Calculated properties

compound  space group  case  theory  remark  result  lab value
intermetallic Au4Ag3  Immm  -  r²SCAN+SOC  doubtful: it includes the strain energy of another functional's geometry  formation energy -0.1 eV per atom  -
intermetallic Fe5Al3  Im-3m  (001)-plane biaxial strain: +2%  r2SCAN meta-GGA  doubtful  volume 12 Å³ per atom  -
β-SnS  Cmcm  +2% biaxial strain in the (010) plane, other dimensions held  DFT (PBEsol)  doubtful  hole mass (harmonic mean over directions) 0.105 m_e  unstrained SnS (orthorhombic, Pnma): hole mass = 0.95 m_e (density-of-states)
intermetallic Mo2Cu3Ni3  P-6m2  -  EAM (force field)  -  volume 12 Å³ per atom  -
AlHgSSb  R3m  -  TASK  -  theoretical band gap 0.5 eV  -
C7H6N4S  P-1  at 1 GPa  r²SCAN+D3(BJ)  -  lowest optical phonon at the zone centre (negative if imaginary) 58.58 cm⁻¹  -
MnFe8Ni3  Pmmm  at 2.5 GPa  HSE06 hybrid DFT  -  theoretical band gap 0.0 eV  -
Sb3ScSe4Te2  Cm  ε_[010] = -1%, uniaxial  HSE06+D3  -  longest distance from Se to its first shell of neighbours 3.279 Å  -